Computed values

* reaction Si$_{2}$H$_{6}$* → 2 SiH$_{3}$* on Si-terminated C54-TiSi$_{2}$(111) precovered with 10.3 CH$_{3}$ per nm², 1.36 nm² surface supercell: harmonic transition-state theory on r2SCAN+rVV10//rev-vdW-DF2 (remark: the same calculation in rev-vdW-DF2 missed its lab check on clean surfaces' barriers; the layer has a lower arrangement that the search missed; the barrier may be too high, as the path starts above the reactants' lowest state; the surface itself rearranges; the program warned about an electronic state; counts from the reactant's rearranged layer; the top may be too high, as its layer is in a higher form than the reactant's; may include a further rebuilding of the surface; the barrier may be too low, as DFT didn't follow the whole path) log10 of the reactive sticking probability at 300 °C, assuming no blocking by the layer -27.5
* bond-breaking step RuOF$_{4}$* → RuOF$_{3}$* + fluorine adatom on ruthenium (0001) with a preadsorbed C$_{2}$H$_{5}$ density of 4.9 nm⁻², 1.02 nm² surface supercell: harmonic transition-state theory on RPBE//rev-vdW-DF2 (remark: the layer has a lower arrangement that the search missed; the layer rearranges into a higher form than its reference, and a lower one may exist; the search may have missed a lower arrangement of the layer; the barrier may be far too high, as the top wasn't joined to the reactant; any barrier to entering the layer is left out; no saddle, as the path falls straight to the products; may be too fast, as any rise to the separated fragments isn't counted) log10 of the reactive sticking probability at 300 °C, assuming no blocking by the layer 0.0